At the r²SCAN level, BaIrZn2 (space group Cmcm) shows an imaginary part of the dielectric constant due to interband transitions at 0.5 eV of 38, an imaginary part of the dielectric constant due to interband transitions at 0.75 eV of 27, an imaginary part of the dielectric constant due to interband transitions at 1 eV of 24, an imaginary part of the dielectric constant due to interband transitions at 1.25 eV of 17, an imaginary part of the dielectric constant due to interband transitions at 1.5 eV of 20 and an imaginary part of the dielectric constant due to interband transitions at 2 eV of 17. At the r2SCAN+U level, rhombohedral Rb₂NpW₃O₁₂ (space group R-3m, no. 166) shows an electric field gradient Vzz at Rb of -0.63 ×10²¹ V/m², a rubidium electric field gradient (EFG) asymmetry parameter of 0.20, an abs(CQ) for Rb of 2.03 MHz, a highest-frequency Rb NQR line of 1.02 MHz, an electric field gradient Vzz at W of -24.4 ×10²¹ V/m² and a tungsten electric field gradient (EFG) asymmetry parameter of 0.32.